At the r²SCAN level, a niobium dopant on a carbon site (NbC) in 4H-SiC (4H polytype, quasi-cubic (k) C site, charge +2, 1 unpaired electron, Nb relaxed off the site) shows a displacement of Nb from the lattice site of 0.96 Å.